Calculated properties

- triclinic Li<sub>2</sub>AgPtCl<sub>8</sub> in P-1, No. 2: r2SCAN energy of formation -1.1 eV/atom
- orthorhombic Zr<sub>2</sub>RhPt<sub>5</sub> in Pbam, No. 55: r2SCAN interband ε2 (3 eV) 32, interband ε2 (5 eV) 9.9
- monoclinic Ba<sub>2</sub>YV<sub>3</sub>O<sub>11</sub> in P2<sub>1</sub>/c, No. 14: r2SCAN electrons per atom (filled shells, Ba 5p) 5.9, band centre from the valence band top (filled shells, Ba 5p) -9.81 eV, electrons per atom (filled shells, Y 4d) 1.1, band centre from the valence band top (filled shells, Y 4d) -2.49 eV, electrons per atom (filled shells, V 3d) 3.0, band centre from the valence band top (filled shells, V 3d) -2.81 eV
- C11H16N2O5S in P-1: r2SCAN+rVV10 nearest neighbours (H–O) 0.99 Å, nearest neighbours (H–N) 1.03 Å, nearest neighbours (C–H) 1.08 Å, nearest neighbours (O–N) 1.23 Å, nearest neighbours (C–O) 1.24 Å, nearest neighbours (C–C) 1.39 Å
- tetragonal Zr<sub>12</sub>AlSn<sub>3</sub> in P4/mmm, No. 123: r2SCAN states at the Fermi level 0.85 per eV per atom
- Pd2Pt5Cu in I4/mmm: r2SCAN unscreened plasma energy of free electrons 5.55 eV, least unscreened plasma energy over polarisations 4.84 eV, plasmonic quality −ε1/ε2 at 633 nm 0.96, sunlight absorbed by an opaque piece 22 %, daylight through a 10 nm film 19 %, width of hyperbolic range 0.00 eV
- orthorhombic LiCaUS<sub>4</sub> in Imma, No. 74: r2SCAN+rVV10 quadrupole coupling size (Ca) 1.26 MHz, highest NQR line (Ca) 0.268 MHz
- tetragonal HfZrRh<sub>6</sub> in P4/mmm, No. 123: r2SCAN shear modulus 124 GPa, Young's modulus 316 GPa, Poisson ratio 0.28, density 12.2 g/cm³, hydrostatic bulk modulus 235 GPa, universal anisotropy index 0.44
- monoclinic Hf<sub>2</sub>ZrTiN<sub>4</sub> in P2/m, No. 10: r2SCAN energy of formation -1.9 eV/atom
- Zr2Ir5AlB2 in P4/mbm: r2SCAN interband ε2 (3 eV) 18, interband ε2 (5 eV) 12
- tetragonal TiVMoCo in P4mm, No. 99: r2SCAN electrons per atom (filled shells, Co 3d) 7.8, band centre from the Fermi level (filled shells, Co 3d) -2.41 eV
- rhombohedral Tl<sub>3</sub>SbS<sub>3</sub> in R3m, No. 160: r2SCAN+rVV10 electrons per atom (filled shells, Tl 6s) 1.8, band centre from the valence band top (filled shells, Tl 6s) -4.31 eV, electrons per atom (filled shells, Tl 6p) 1.1, electrons per atom (filled shells, Sb 5s) 1.7, band centre from the valence band top (filled shells, Sb 5s) -8.40 eV, electrons per atom (filled shells, Sb 5p) 2.5
- rhombohedral HgBiAs in R3m, No. 160: r2SCAN+rVV10 permittivity at 633 nm (ε1) 19, permittivity at 633 nm (ε2) 20
- monoclinic Pd<sub>2</sub>AgSb<sub>2</sub> in C2/m, No. 12: r2SCAN nearest neighbours (Pd–Sb) 2.74 Å, nearest neighbours (Pd–Ag) 2.80 Å
- trigonal TlSnVCl<sub>6</sub> in P312, No. 149: r2SCAN+U+rVV10 mean electron mass 3.80 m_e
- monoclinic Sr<sub>2</sub>Ir(OH)<sub>8</sub> in P2<sub>1</sub>/c, No. 14, 193Ir Mössbauer spectrum: r2SCAN isomer shift against Ir metal (Ir) -1.08 mm/s